Computed values

DFT-HSE06 run on Co2Rh3PtNi2 in Cm finished: calculated band gap = 0.00 eV
DFT-PBEsol run on Sr2PtZn(100) in P21/m, 17.3 Å slab finished: density of states within about 0.2 eV of the Fermi level = 0.516 states/eV per atom
r2SCAN+D3(BJ)-ATM run on Sc6SnGeS4 in C2/m finished: volume = 19.2 Å³/atom
DFT-HSE06 run on ordered CaGa1.5Al0.5(010) in Cm, 9.0 Å slab finished: work function = 3.79 eV
DFT-r2SCAN run on KZn4P3(11-20) in R-3m, 8.0 Å slab finished: ionization potential = 4.40 eV
PBEsol+D3(BJ) run on SrTe3(100) in P-421m, 3.9 Å slab finished: ionization potential = 4.53 eV
DFT-HSE06 run on Pd8SbSe2(110) in C2/m, 7.7 Å slab finished: density of states within about 0.2 eV of the Fermi level = 0.370 states/eV per atom
DFT-HSE06 run on TiTa2Si2 in P4/mbm (remark: doubtful: it includes the strain energy of another functional's geometry) finished: formation energy = -0.79 eV/atom
DFT-r2SCAN run on Cu2ZnAlSe4 in I-42m, Ge_Al, site fraction 1/4 finished: density of states within about 0.4 eV of the Fermi level = 0.457 states/eV per atom
DFT-HSE06 run on Ru2CoAl2(001) in I4/mmm, 7.0 Å slab finished: density of states within about 0.2 eV of the Fermi level = 0.163 states/eV per atom, spin polarisation near the Fermi level = 37.67 %, largest spin moment on one atom = 2.438 μB
DFT-r2SCAN run on PtNi8(101) in I4/mmm, 12.8 Å slab finished: magnetic moment = 0.72 μB/atom
BLYP run on CrAl in Pnma, neutral Cr vacancy (next to 8 Al and 6 Cr), 32-atom cell (remark: doubtful: the moment doesn't fit the electron count, so bands are partly filled on this k-mesh) finished: net spin moment of the cell = 4.996 μB, largest spin moment on one atom = 1.857 μB
r2SCAN+SOC run on ZrTaRu in I4mm, (110) surface, 11.3 Å film finished: density of states within about 0.2 eV of the Fermi level = 0.778 states/eV per atom
DFT-r2SCAN run on Ba4SSe3 in Pmmm, Cl substituting for S, 1 in 4 finished: lattice constant a = 4.660 Å, lattice constant b = 6.594 Å, lattice constant c = 9.310 Å, mean distance from the doped site to its 6 nearest neighbours = 3.380 Å, change in volume per atom = -0.167 %
DFT (LDA) run on Ga6AlN7 in R3m, Si_N (site 1 of 7), with 4.76% silicon (remark: doubtful: the moment doesn't fit the electron count, so bands are partly filled on this k-mesh) finished: net spin moment of the cell = 0.750 μB, largest spin moment on one atom = 0.264 μB
DFT-HSE06 run on SrYCuSeTe2 in Cmcm, Ni_Cu, site fraction 1/6 finished: calculated widest gap near the Fermi level = 1.257 eV, calculated gap between filled and empty levels = 1.257 eV, net spin moment of the cell = 1 μB, largest spin moment on one atom = 0.971 μB
BEEF-vdW run on RuPt(110) in P4/nmm, 7.6 Å slab finished: density of states within about 0.2 eV of the Fermi level = 1.216 states/eV per atom
DFT-HSE06 run on Cu3Au-type PtCu3, Cr_Cu, site fraction 1/24 finished: density of states within about 0.4 eV of the Fermi level = 0.248 states/eV per atom, spin polarisation near the Fermi level = 8.03 %, net spin moment of the cell = 3.748 μB, largest spin moment on one atom = 3.570 μB
DFT-r2SCAN run on CsVP2S7 in C2, Vac_S^0 (site 2 of 4), 33-atom supercell finished: calculated widest gap near the Fermi level = 0.674 eV, calculated gap between filled and empty levels = 0.674 eV
DFT-r2SCAN run on Sc4Sb2AsTe in P2/m finished: density of states within about 0.4 eV of the Fermi level = 0.340 states/eV per atom
DFT-PBEsol run on Ag3SnSe4 in I-42m finished: density of states within about 0.4 eV of the Fermi level = 0.502 states/eV per atom
DFT (LDA) run on ordered Mg0.75Cd0.25Se in P-43m, As_Se, site fraction 1/16 finished: calculated widest gap near the Fermi level = 1.359 eV, calculated gap between filled and empty levels = 0.000 eV
mBEEF run on NiCuAl3 in R3m, (11-20) surface, 4.2 Å film (remark: doubtful: it includes the strain energy of another functional's geometry) finished: surface energy = 1.49 J/m2
DFT-PBEsol run on ordered Ta0.2Nb0.8 in I4/m, Mo_Ta, site fraction 1/5 finished: density of states within about 0.4 eV of the Fermi level = 1.342 states/eV per atom